DFT results

r²SCAN gives Mg₂Au₈Ga [Immm] a L* value of 87, an a* of 1, a b* value of 4 and a colour coordinate C* (CIELAB) of 4.
r²SCAN gives Sr₂MgIn₄Al₃ [P-4m2] a L* value of 82, an a* of 2, a b* value of -2 and a colour coordinate C* (CIELAB) of 3.
r2SCAN+rVV10 gives Sn₃S [Pmm2] a L* value of 80, an a* of 1, a b* value of -2 and a colour coordinate C* (CIELAB) of 2.
r²SCAN gives Y3Cu3Si [C2/m] a L* value of 76, an a* of 2, a b* value of 10 and a colour coordinate C* (CIELAB) of 10.
r²SCAN predicts that Sr₃Ni₆Si₂P₄ [Immm] has a L* value of 73, an a* of 3, a b* value of 15 and a colour coordinate C* (CIELAB) of 15.
r²SCAN predicts that Y6Al2ON [Fm-3m] has a L* value of 81, an a* of 5, a b* value of 0.00 and a colour coordinate C* (CIELAB) of 5.
r²SCAN predicts that Pd2CuIn [P4/mmm] has a L* value of 82, an a* of 0.00, a b* value of 4 and a colour coordinate C* (CIELAB) of 4.
r²SCAN gives V6CS2 [C2/m] a L* value of 81, an a* of 1, a b* value of 4 and a colour coordinate C* (CIELAB) of 4.